First-principles data

Crystal; Space group; System; Functional; Remark; Work-function shift Δφ with respect to the clean surface [eV]
molybdenum; No. 229; In solute atom at the (110) surface, substitutional In on a step-edge Mo site of unreconstructed vicinal (5 4 -1), 11.5 Å wide terraces, one In every 8.1 Å along the [1-11] step direction; PBEsol; converged only to about 0.04 eV; 0.02